{"formula": "pristine Ta-terminated θ-TaN (0001) surface", "case": "ordered monolayer of the phosphonic acid C8H19O3P (R-PO(OH)2 → RPO3H* + ½ H2, R = octyl), 4.48 molecules per nm², 1 per cell", "xc": "BEEF-vdW on rev-vdW-DF2 geometries", "remark": "not checked against measurements; the uncoated surface has a lower, rebuilt form", "monolayer formation energy per molecule from the uncoated substrate and the vapor (negative values favorable) [eV]": -3.08}
{"formula": "reaction SiH4* + F* → SiH3* + HF* on Si-terminated PtSi(011) (axes b < a < c) precovered with 5.1 F per nm²", "case": "1.58 nm² cell", "xc": "RPBE//rev-vdW-DF2", "remark": "it may split as it lands; the surface itself rearranges; the barrier may be too high, as the path starts above the reactants' lowest state", "E_a relative to separately adsorbed reactants [eV]": 2.15}